| Compound | Case | Functional | Remark | Result |
|---|---|---|---|---|
| hexagonal LaGa₂(0001)/orthorhombic BiF₃(100) stack | - | r2SCAN+rVV10 | - | closest atomic contact across the interface 2.36 Å; interface dipole potential -0.45 eV |
| Mg₀.₉La₀.₁O₁.₀₅/4H-SiC gate stack | - | r2SCAN meta-GGA | a learned potential made the glass | dielectric film density 3.427 g/cm^3; electronic dielectric constant of the gate insulator 3.068 |
| orthorhombic Sc₂Se₃(001)/cubic BaS(100) stack | - | r2SCAN+rVV10 | - | work of separation 0.59 J/m^2; closest atomic contact across the interface 2.56 Å; interface dipole potential 1.05 eV |
| cubic TiIr₃(100)/tetragonal Cu₂CdSiTe₄(001) stack | - | r2SCAN+rVV10 | this method failed a lab check: work of separation | work of separation 2.71 J/m^2 |
| V₃Si–Si(001) interface, with Ag segregation | - | r2SCAN meta-GGA | - | interfacial energy 1.22 J/m^2 |
| O_N at the TiN(111)/GaN(101̄0) interface | 3.03×10¹⁴ per cm² | HSE06 hybrid DFT | the contact is strongly strained; a lone dopant may differ; an idealized interface; the same calculation in r2SCAN failed its lab check on Si and Ge | site energy when replacing nitrogen in the interior of GaN, with the main interface site taken as zero 2.81 eV; solute energy measured from the principal interface site (substitutional for N, third GaN atomic plane) 1.26 eV; energy on the N site in the first atomic layer of GaN relative to the main interface site 0.00 eV; energy on the N site in the first atomic layer of TiN relative to the main interface site 0.02 eV; site energy when replacing nitrogen in the interior of TiN, with the main interface site taken as zero 1.71 eV |
| orthorhombic K₂Se₃(110) deposited on tetragonal PbTiO₃(100) | - | r2SCAN+rVV10 with HSE06 band edges | - | barrier height for holes going from the film to the substrate 0.99 eV; barrier height for electrons going from the substrate to the film -0.38 eV |
| orthorhombic PdP₂O₆(010)/cubic InAs(110) stack | - | r2SCAN+rVV10 | - | closest atomic contact across the interface 2.16 Å |
| Hg₀.₄₃₇₅Cd₀.₁₈₇₅Mg₀.₃₇₅Se₀.₉₃₇₅Te₀.₀₆₂₅–In₀.₁₂₅Ga₀.₈₇₅Sb heterointerface, coherently strained to (110)-oriented GaSb | - | HSE06 + spin-orbit coupling | this method failed a lab check: barrier for electrons | barrier height for electrons going from the first layer to the second layer 0.669 eV |
| tetragonal AlInP₂(112) [zincblende (110)] deposited on tetragonal CdSnP₂(110), lattice match 3 | - | r2SCAN+rVV10 with HSE06 band edges | not checked against measurements | barrier height for holes going from the film to the substrate -0.37 eV; barrier height for electrons going from the substrate to the film 0.62 eV |
| TiGe₂–CdS(0001) interface | - | r2SCAN meta-GGA | - | interfacial energy 0.23 J/m^2 |
| Al₂O₃ with a Nb overlayer | - | r2SCAN with HSE06 band edges | a learned potential made the glass; doubtful | p-SBH 4.449 eV |
| AlSi on amorphous HfO2 | - | r2SCAN with HSE06 band edges | a learned potential made the glass; doubtful | p-SBH 4.478 eV |
| Pmc21 AlGaN2(010) on Fm-3m TaC(100) | - | r2SCAN+rVV10 | carriers leaked into the film; an idealized interface; this method failed its lab check | reciprocal of the frozen-ion interface capacitance per unit area -1.3 m²/F; interface contribution to EOT (frozen ions) -0.5 Å |
| trigonal Mg₄Ta₂O₉(0001)/rhombohedral Fe₂O₃(0001) stack | - | r2SCAN+rVV10 | - | work of separation 3.12 J/m^2; closest atomic contact across the interface 2.08 Å; interface dipole potential -1.48 eV |
| R32 Ni3Se2(01-12) on Pnma GeS(001) | - | r2SCAN+rVV10 with HSE06 band edges | this method failed a lab check: a barrier's change between two metals on one substrate | n-SBH 1.50 eV; p-SBH 0.18 eV |